Calculated properties

Calculations on a carbon-site vacancy complexed with vanadium replacing silicon in 4H-SiC (4H polytype, charge +2, spin 1/2, on the hexagonal site of C and the quasi-cubic site of Si, about Cs symmetry, nucleus: Si with 3 C at 1.84 to 1.86 Å, 2.94 Å from the atom with the most spin) with DD-PBE0 on HSE06 geometries yield a N↑ − N↓ in the atom's Voronoi cell of -0.001 electrons.
With DD-PBE0 on HSE06 geometries, we obtain for a Sb_Sn-Al_Sn pair in rutile SnO2 (charge +1, spin 1/2, about C1 symmetry, nucleus: Sn with 6 O at 2.06 to 2.10 Å, 4.85 Å from the atom with the most spin) a N↑ − N↓ in the atom's Voronoi cell of 0.000 electrons.
Calculations on a Ti_Zr-F_O pair in monoclinic ZrO2 (charge -1, spin 1, on the O site with 3 Zr at a mean 2.09 Å, about C1 symmetry, nucleus: O with 3 Zr at 2.12 to 2.20 Å and 1 Ti at 2.29 Å, 2.29 Å from the atom with the most spin) with r2SCAN on HSE06 geometries yield a N↑ − N↓ in the atom's Voronoi cell of 0.023 electrons.
With r2SCAN on HSE06 geometries, we obtain for the Sn_P defect in cubic GaP (charge 0, spin 1/2, about C1 symmetry, nucleus: P with 4 Ga at 2.35 to 2.37 Å, 3.84 Å from the atom with the most spin) a N↑ − N↓ in the atom's Voronoi cell of 0.043 electrons.
Calculations on a Ge_Si-Au_Si pair in Si-I (charge +1, spin 1, about Cs symmetry, nucleus: Si with 3 Si at 2.34 to 2.36 Å and 1 Au at 2.43 Å, 2.43 Å from the atom with the most spin) with PBEsol on HSE06 geometries (remark: the ground state is unsure) yield a N↑ − N↓ in the atom's Voronoi cell of 0.218 electrons.
With r2SCAN on HSE06 geometries, we obtain for Ag on Hf's site in HfZrO4 in Pc (polar orthorhombic phase, Hf and Zr in alternate (001) planes, charge +1, spin 1, about C1 symmetry, nucleus: Zr with 7 O at 2.02 to 2.26 Å, 4.37 Å from the atom with the most spin) (remark: a lower, rearranged state exists) a N↑ − N↓ in the atom's Voronoi cell of -0.012 electrons.
Calculations on an O_i-Al_La pair in A-type La2O3 (charge +1, spin 1/2, about C1 symmetry, nucleus: La with 7 O at 2.34 to 2.82 Å, 5.02 Å from the atom with the most spin) with r2SCAN on HSE06 geometries yield a N↑ − N↓ in the atom's Voronoi cell of 0.002 electrons.
Calculations on a S_O-La_Hf pair in monoclinic HfO2 (charge 0, spin 1/2, on the O site with 3 Hf at a mean 2.08 Å, about C1 symmetry, nucleus: Hf with 6 O at 2.04 to 2.24 Å and 1 S at 2.45 Å, 2.45 Å from the atom with the most spin) with r2SCAN on HSE06 geometries (remark: this charge is never the stable one) yield a N↑ − N↓ in the atom's Voronoi cell of 0.011 electrons.
With DD-PBE0 on HSE06 geometries, we obtain for the Rh_Ga defect in wurtzite GaN (charge 0, spin 1, about C3v symmetry, nucleus: Ga with 4 N at 1.94 to 1.96 Å, 3.22 Å from the atom with the most spin, mean of 3 alike) a N↑ − N↓ in the atom's Voronoi cell of 0.005 electrons.
With PBEsol on HSE06 geometries, we obtain for an O_i-Hf_In pair in bixbyite In2O3 in Ia-3 (charge 0, spin 1/2, on the In site with 6 O at a mean 2.19 Å, about C1 symmetry, nucleus: In with 6 O at 2.12 to 2.27 Å, 2.58 Å from the atom with the most spin) (remark: this charge is never the stable one) a N↑ − N↓ in the atom's Voronoi cell of 0.005 electrons.
Calculations on the W_Ga defect in zincblende GaAs (charge +1, spin 1, about Td symmetry, nucleus: Ga with 4 As at 2.45 to 2.46 Å, 8.01 Å from the atom with the most spin, mean of 12 alike) with PBEsol on HSE06 geometries yield a N↑ − N↓ in the atom's Voronoi cell of 0.002 electrons.
Calculations on a Zn_Ga-In_Ga pair in beta-Ga2O3 in C2/m (charge 0, spin 1/2, on the Ga site with 4 O at a mean 1.84 Å and the Ga site with 6 O at a mean 2.00 Å, about Cs symmetry, nucleus: Ga with 6 O at 1.88 to 2.10 Å, 4.35 Å from the atom with the most spin, mean of 2 alike) with DD-PBE0 on HSE06 geometries yield a N↑ − N↓ in the atom's Voronoi cell of 0.000 electrons.
With HSE06, we obtain for a V_N-Y_Al pair in wurtzite AlN (charge -2, spin 1/2, about Cs symmetry, nucleus: Y with 4 N at 2.22 to 2.90 Å, part of the defect and with the most spin) a N↑ − N↓ in the atom's Voronoi cell of 0.260 electrons, an integrated s spin density inside the atomic PAW sphere of 0.005 electrons, a site-projected net spin of p character (PAW sphere) of 0.095 electrons, a Nd↑ − Nd↓ in the atom's PAW sphere of 0.181 electrons and a f-projected spin magnetization within the atom's PAW sphere of 0.005 electrons.
Calculations on Zn on Al's site next to Zr on Al's site in α-Al2O3 in R-3c (charge -1, spin 1/2, about C1 symmetry, nucleus: Zr with 6 O at 1.96 to 2.23 Å, part of the defect and with the most spin) with HSE06 yield a N↑ − N↓ in the atom's Voronoi cell of 0.703 electrons, an integrated s spin density inside the atomic PAW sphere of 0.059 electrons, a site-projected net spin of p character (PAW sphere) of -0.002 electrons, a Nd↑ − Nd↓ in the atom's PAW sphere of 0.556 electrons and a f-projected spin magnetization within the atom's PAW sphere of 0.001 electrons.
With PBEsol on HSE06 geometries, we obtain for a Ti_Si-C_Si pair in β-Si3N4 (charge -3, spin 1/2, about C1 symmetry, nucleus: Ti with 4 N at 1.91 to 2.07 Å, part of the defect and with the most spin) a N↑ − N↓ in the atom's Voronoi cell of 0.829 electrons.
Calculations on a Sn_Si-Ge_Si pair in quartz (SiO2) in P3221 (charge -1, spin 1/2, about C1 symmetry, nucleus: Sn with 4 O at 1.97 to 2.08 Å, part of the defect and with the most spin) with PBEsol on HSE06 geometries (remark: a lower, rearranged state exists) yield a N↑ − N↓ in the atom's Voronoi cell of 0.371 electrons.